Simulation summary

Ti4Mn3Ru (#47) by r2SCAN (remark: doubtful) → magnetic moment 0.27 μB/atom
LaCr2AlO6 (#146) by r2SCAN (remark: not the ground state) → magnetic moment 0.60 μB/atom
MnNi7 (Fm-3m), at 8 GPa by PBEsol+SOC → magnetic moment 0.94 μB/atom
Mn5B2Ga (#140) by r2SCAN → magnetic moment 1.15 μB/atom